Computed values

r2SCAN+rVV10 run on Nb₂B₃(010) grown on HfSiO₄(100) (remark: this method failed a lab check: work of separation) finished: work per unit area to separate the interface into two free surfaces = 1.61 J m-2
r2SCAN+rVV10 run on LaYO₃(001) grown on ScNiSb(110) finished: work per unit area to separate the interface into two free surfaces = 2.13 J m-2, minimum interfacial distance = 1.95 Å, interfacial dipole = -1.25 eV
r2SCAN+rVV10 run on FeP₂(101) grown on BeTe(100) finished: work per unit area to separate the interface into two free surfaces = 1.61 J m-2, minimum interfacial distance = 2.06 Å, interfacial dipole = -0.276 eV
r2SCAN+rVV10 run on LaSeF(0001) grown on PbSe(111) finished: work per unit area to separate the interface into two free surfaces = 1.17 J m-2, minimum interfacial distance = 2.50 Å, interfacial dipole = -0.770 eV
r2SCAN+rVV10 run on NiAs(10-10) grown on orthorhombic BiVO₄(010) (remark: this method failed a lab check: work of separation) finished: work per unit area to separate the interface into two free surfaces = 0.348 J m-2
r2SCAN+rVV10 run on YScO₃(100) grown on Si(110) finished: work per unit area to separate the interface into two free surfaces = 1.53 J m-2, minimum interfacial distance = 1.73 Å, interfacial dipole = -2.77 eV
r2SCAN+rVV10 run on V₃B₂(201) grown on Mg(0001) finished: work per unit area to separate the interface into two free surfaces = 2.54 J m-2, minimum interfacial distance = 2.26 Å, Φ(film) − Φ(substrate) = 0.753 eV
r2SCAN+rVV10 run on bilayer TaRhTe4 (remark: this method failed a lab check: work of separation) finished: energy per unit area required to separate the layers = 0.358 J m-2